Calculated properties

GaRuFeCr (space group Imm2) by r2SCAN meta-GGA -> number of electrons in occupied 3d states per Cr atom 5.0, occupied Cr 3d band centre relative to E_F -2.21 eV, number of electrons in occupied 3d states per Fe atom 6.6, occupied Fe 3d band centre relative to E_F -3.19 eV, number of electrons in occupied 4d states per Ru atom 7.4, occupied Ru 4d band centre relative to E_F -2.65 eV
SnAuCa₄N₂ (space group Amm2) by r2SCAN meta-GGA -> number of electrons in occupied 2p states per N atom 4.8, occupied N 2p band centre relative to E_F -1.46 eV
NbIrZn2 (space group Pmmn) by r2SCAN meta-GGA -> number of electrons in occupied 4d states per Nb atom 4.6, occupied Nb 4d band centre relative to E_F -2.83 eV, number of electrons in occupied 5d states per Ir atom 8.1, occupied Ir 5d band centre relative to E_F -3.55 eV, number of electrons in occupied 3d states per Zn atom 10, occupied Zn 3d band centre relative to E_F -7.68 eV
C9H7AgBF4N7 (space group P21/m) by r²SCAN+rVV10 -> number of electrons in occupied 2p states per N atom 3.3, occupied N 2p band center relative to the valence band maximum -5.48 eV, number of electrons in occupied 1s states per H atom 0.7, occupied H 1s band center relative to the valence band maximum -7.22 eV, number of electrons in occupied 2p states per F atom 5.6, occupied F 2p band center relative to the valence band maximum -4.96 eV
Ga₉Rh₂La (space group P6/mmm) by r2SCAN meta-GGA -> number of electrons in occupied 5d states per La atom 2.0, occupied La 5d band centre relative to E_F -2.77 eV, number of electrons in occupied 4f states per La atom 0.2, occupied La 4f band centre relative to E_F -1.65 eV, number of electrons in occupied 4d states per Rh atom 8.3, occupied Rh 4d band centre relative to E_F -3.92 eV
Ac₃ONSe₂ (space group C2/m) by r²SCAN+rVV10 -> number of electrons in occupied 2p states per N atom 3.8, occupied N 2p band center relative to the valence band maximum -0.72 eV, number of electrons in occupied 4p states per Se atom 4.5, occupied Se 4p band center relative to the valence band maximum -1.81 eV
Mn₂V₃WP₆O₂₄ (space group P1) by r²SCAN+U -> number of electrons in occupied 3d states per Mn atom 5.1, occupied Mn 3d band center relative to the valence band maximum -3.44 eV, number of electrons in occupied 3d states per V atom 3.0, occupied V 3d band center relative to the valence band maximum -2.46 eV, number of electrons in occupied 5d states per W atom 3.3, occupied W 5d band center relative to the valence band maximum -6.02 eV
C₁₆H₁₀O₁₀Zn₂ (space group P-1) by r²SCAN+rVV10 -> number of electrons in occupied 3d states per Zn atom 9.9, occupied Zn 3d band center relative to the valence band maximum -4.74 eV, number of electrons in occupied 1s states per H atom 0.6, occupied H 1s band center relative to the valence band maximum -6.49 eV, number of electrons in occupied 2p states per C atom 2.6, occupied C 2p band center relative to the valence band maximum -5.11 eV
AuNi₃Sr₂Sb₄ (space group P-4m2) by r2SCAN meta-GGA -> number of electrons in occupied 3d states per Ni atom 9.0, occupied Ni 3d band centre relative to E_F -1.72 eV, number of electrons in occupied 5d states per Au atom 9.7, occupied Au 5d band centre relative to E_F -5.21 eV, number of electrons in occupied 5s states per Sb atom 1.7, occupied Sb 5s band centre relative to E_F -9.81 eV
Zn₃PdSc (space group Pm-3m) by r2SCAN meta-GGA -> number of electrons in occupied 3d states per Sc atom 2.2, occupied Sc 3d band centre relative to E_F -1.68 eV, number of electrons in occupied 4d states per Pd atom 9.5, occupied Pd 4d band centre relative to E_F -3.42 eV, number of electrons in occupied 3d states per Zn atom 10, occupied Zn 3d band centre relative to E_F -7.23 eV
Pd₂Ni₂TiZr₂As₄ (space group Pm) by r2SCAN meta-GGA -> number of electrons in occupied 4d states per Zr atom 3.1, occupied Zr 4d band centre relative to E_F -2.98 eV, number of electrons in occupied 3d states per Ti atom 2.9, occupied Ti 3d band centre relative to E_F -2.24 eV, number of electrons in occupied 3d states per Ni atom 8.9, occupied Ni 3d band centre relative to E_F -2.15 eV
CaSiO₃ (space group P2₁/c) by r2SCAN meta-GGA -> number of electrons in occupied 3p states per Si atom 0.9, occupied Si 3p band center relative to the valence band maximum -4.13 eV, number of electrons in occupied 2p states per O atom 5.2, occupied O 2p band center relative to the valence band maximum -2.27 eV
RaBi2Nb2O9 (space group Fmm2) by r2SCAN meta-GGA -> number of electrons in occupied 6s states per Bi atom 1.7, occupied Bi 6s band center relative to the valence band maximum -7.90 eV, number of electrons in occupied 6p states per Bi atom 1.3, occupied Bi 6p band center relative to the valence band maximum -3.12 eV, number of electrons in occupied 4d states per Nb atom 2.6, occupied Nb 4d band center relative to the valence band maximum -3.49 eV
Zn₃RuY₁₀ (space group P6₃/mmc) by r2SCAN meta-GGA -> number of electrons in occupied 4d states per Y atom 2.1, occupied Y 4d band centre relative to E_F -1.23 eV, number of electrons in occupied 4d states per Ru atom 7.6, occupied Ru 4d band centre relative to E_F -2.29 eV, number of electrons in occupied 3d states per Zn atom 9.9, occupied Zn 3d band centre relative to E_F -6.95 eV
ramanite-(Cs) (CsB₅O₆(OH)₄·2H₂O) by r²SCAN+rVV10 -> number of electrons in occupied 5p states per Cs atom 6.0, occupied Cs 5p band center relative to the valence band maximum -4.88 eV, number of electrons in occupied 1s states per H atom 0.4, occupied H 1s band center relative to the valence band maximum -6.09 eV, number of electrons in occupied 2p states per B atom 1.1, occupied B 2p band center relative to the valence band maximum -4.50 eV
Ta₃TeI₇ (space group P3m1) by r²SCAN+rVV10 -> number of electrons in occupied 5p states per I atom 5.1, occupied I 5p band center relative to the valence band maximum -3.23 eV
Zn₇Au₄Cu (space group P-1) by r2SCAN meta-GGA -> number of electrons in occupied 3d states per Cu atom 9.8, occupied Cu 3d band centre relative to E_F -3.20 eV, number of electrons in occupied 5d states per Au atom 9.8, occupied Au 5d band centre relative to E_F -5.27 eV, number of electrons in occupied 3d states per Zn atom 10, occupied Zn 3d band centre relative to E_F -7.88 eV
pyrochlore Sn₂Dy₂O₇ by r2SCAN meta-GGA -> number of electrons in occupied 2p states per O atom 5.0, occupied O 2p band center relative to the valence band maximum -2.09 eV
NaTl2SbS4 (space group Pmn21) by r²SCAN+rVV10 -> number of electrons in occupied 3p states per S atom 4.7, occupied S 3p band center relative to the valence band maximum -2.05 eV
orthorhombic CrPrO₃ by r²SCAN+U -> number of electrons in occupied 5d states per Pr atom 1.2, occupied Pr 5d band center relative to the valence band maximum -3.63 eV, number of electrons in occupied 3d states per Cr atom 4.1, occupied Cr 3d band center relative to the valence band maximum -2.32 eV, number of electrons in occupied 2p states per O atom 5.0, occupied O 2p band center relative to the valence band maximum -3.21 eV
La7Ru2Au2 (space group Imm2) by r2SCAN meta-GGA -> number of electrons in occupied 5d states per Au atom 9.5, occupied Au 5d band centre relative to E_F -5.03 eV
Sn₄CaSe₅ (space group Immm) by r²SCAN+rVV10 -> number of electrons in occupied 5s states per Sn atom 1.9, occupied Sn 5s band center relative to the valence band maximum -6.42 eV, number of electrons in occupied 5p states per Sn atom 1.7, number of electrons in occupied 4p states per Se atom 4.7, occupied Se 4p band center relative to the valence band maximum -3.52 eV
CoCsF₄ (space group I4/mcm) by r²SCAN+U -> number of electrons in occupied 5p states per Cs atom 6.0, occupied Cs 5p band center relative to the valence band maximum -4.78 eV, number of electrons in occupied 3d states per Co atom 6.6, occupied Co 3d band center relative to the valence band maximum -4.26 eV, number of electrons in occupied 2p states per F atom 5.7, occupied F 2p band center relative to the valence band maximum -2.05 eV
PdLa₅Ge₂ (space group Pbam) by r2SCAN meta-GGA -> number of electrons in occupied 5d states per La atom 2.1, occupied La 5d band centre relative to E_F -1.58 eV, number of electrons in occupied 4f states per La atom 0.1, occupied La 4f band centre relative to E_F -1.40 eV, number of electrons in occupied 4d states per Pd atom 9.1, occupied Pd 4d band centre relative to E_F -3.78 eV